Simulation summary

Crystal; Space group; Case; Functional; Remark; Result
MnFe2Ni; P4mm; -; PET-OMat-S (machine-learned potential); -; "Voigt–Reuss–Hill shear modulus 91.67 GPa; Hill-averaged Young's modulus 204.5 GPa; C11 267.4 GPa; C12 -38.28 GPa; C13 52.76 GPa; C33 134.7 GPa"
CrB-type SrGe; -; substitutional Ba on the Sr site (Ba_{Sr}), substitution level 1/16; r2SCAN meta-GGA; -; "unit-cell parameter a 4.845 angstrom; b 11.41 angstrom; unit-cell parameter c 4.212 angstrom; average bond length at the dopant site (15 nearest neighbors) 3.742 angstrom; lattice volume change on a per-atom basis 0.985 %"
(110) Pb3Sn2SeTe4 surface; I4/mmm; 12.6 Å thin film; r2SCAN meta-GGA; -; E_vac − E_CBM 3.6 eV
Ba2SrAu6; P-31m; neutral vacancy on the Ba sublattice (V_{Ba}), 27-site supercell, all Δμ = 0 relative to the elemental phases; DFT (PBEsol); -; E_f 3.6 eV
(100) VMn2Al5 surface; I4/mmm; 3.8 Å thin film; SevenNet-0 (machine-learned potential); -; specific surface energy 1.6 J m-2
PdNiTe; Pnma; (010) surface, 7.5 Å film; DFT-LDA; -; theoretical band gap 0.0 eV
Nb4Au; C2/m; (100) surface, 13.4 Å film; r2SCAN meta-GGA; -; specific surface energy 3.2 J m-2
CsK2At3; P-3m1; (10-10) surface, 9.0 Å film; r2SCAN meta-GGA; -; E_vac − E_CBM 1.8 eV
Li2TaO3; C2/m; -; HSE06 hybrid DFT; -; V/N 10 A^3/atom
HfTiNbN3; P3m1; -; HSE06 hybrid DFT; -; theoretical band gap 0.0 eV
Nb7Pt; R-3m; -; DFT (PBEsol); -; DOS within ~0.4 eV of EF 0.805 states/eV per atom
Hf3Au2CuAl3; P31m; -; r2SCAN meta-GGA; -; "unit-cell parameter a 6.736 angstrom; unit-cell parameter c 4.010 angstrom"
(100) Zr8Au surface; I4/mmm; 9.6 Å thin film; r2SCAN+SOC; -; work function φ 3.4 eV
NiCuAl2; R3m; (11-20) surface, 8.2 Å film; r2SCAN meta-GGA; -; work function φ 4.3 eV
Zr2MnIr2NiAl2; P-4m2; neutral vacancy on the Ir sublattice (V_{Ir}) (site 1 of 2), 32-site supercell; r2SCAN meta-GGA; doubtful; "spin polarisation near the Fermi level 0.90 %; largest local spin magnetic moment μ_spin 3.485 μ_B"
ZrTaSnSe6; Cm; 2D form, 1-layer; rVV10; -; cleaving energy 0.4 J m-2
NiCuAl3; P3m1; neutral antisite Cu on the Al sublattice (Cu_{Al}) (next to 6 Al, 3 Cu and 3 Ni), 30-site supercell; SCAN+rVV10; -; DOS within ~0.4 eV of EF 0.213 states/eV per atom
CaCu2O4; I4_1/a; substitutional Mg on the Ca site (Mg_{Ca}), substitution level 1/4; rSCAN; -; "theoretical largest Eg near the Fermi energy 0.819 eV; theoretical gap between the highest occupied and lowest unoccupied levels 0.819 eV"
YClBr2; C2/m; 2D form, 5-layer-thick film; rVV10; -; ionisation energy 7.4 eV
(100) LaSc2Ga2 surface; I4/mmm; 8.8 Å thin film; HSE06 hybrid DFT; doubtful: it includes the strain energy of another functional's geometry; specific surface energy 1.3 J m-2
Li3N; P6/mmm; O substituting for N, 1 in 8; BLYP+D3(BJ); doubtful: it includes the strain energy of another functional's geometry; substitution energy -2.4 eV
(100) FrNa2SbS4 surface; I-42m; 7.3 Å thin film; r2SCAN meta-GGA; -; ionisation energy 6.0 eV
In3GaSe3S; -; substitutional Zn on the Ga site (Zn_{Ga}) in a sheet, substitution level 1/4; r2SCAN+rVV10; -; "net magnetic moment of the simulation cell (spin only) 1 μ_B; largest local spin magnetic moment μ_spin 0.134 μ_B"
BaTiO3; Amm2; substitutional Au on the Ti site (Au_{Ti}), substitution level 1/6; r2SCAN meta-GGA; -; theoretical gap between the highest occupied and lowest unoccupied levels 0.500 eV
(010) BiIn2GaS6 surface; P2_1/m; 7.6 Å thin film; DFT-LDA; doubtful: it includes the strain energy of another functional's geometry; specific surface energy 0.5 J m-2
CrCu8; I4/mmm; -; PET-OMat-S (machine-learned potential); -; formation energy 0.1 eV per atom
ZrNi4Ag; F-43m; -; optB88-vdW; -; DOS within ~0.4 eV of EF 0.757 states/eV per atom
Y2Pt3PdGa4; C222; -; DFT (PBEsol); -; DOS within ~0.4 eV of EF 0.530 states/eV per atom
Cd3InAlO6; R3m; neutral vacancy on the O sublattice (V_{O}) (site 6 of 6), 33-site supercell, all Δμ = 0 relative to the elemental phases; DFT (PBEsol); -; E_f 3.4 eV
Ga3BNAs3; P1; neutral H interstitial defect (H_{i}), 32-site supercell, all Δμ = 0 relative to the elemental phases; BEEF-vdW; doubtful: it includes the strain energy of another functional's geometry; E_f 0.0 eV
K4Li3AgSe4; I-42m; -; HSE06 hybrid DFT; -; theoretical band gap 2.9 eV
B6P5Sb; Cm; -; optB88-vdW; -; "theoretical largest Eg near the Fermi energy 0.659 eV; theoretical gap between the highest occupied and lowest unoccupied levels 0.659 eV"